Simulation summary

orthorhombic intermetallic NbNi2Pd (Pmmn, no. 59)
functional: r²SCAN
remark: metallic, and in good metals electrons carry most of the heat
bulk over shear modulus: 3.23
longitudinal sound speed: 5.62 km/s
transverse sound speed: 2.63 km/s
mean sound speed: 2.96 km/s
Debye temperature: 374 K
minimum lattice thermal conductivity: 1.1 W/(m K)

tetragonal SrEuH2Cl2 (P4mm, no. 99)
functional: r²SCAN
bulk over shear modulus: 1.60
longitudinal sound speed: 4.22 km/s
transverse sound speed: 2.46 km/s
mean sound speed: 2.73 km/s
Debye temperature: 304 K
minimum lattice thermal conductivity: 0.71 W/(m K)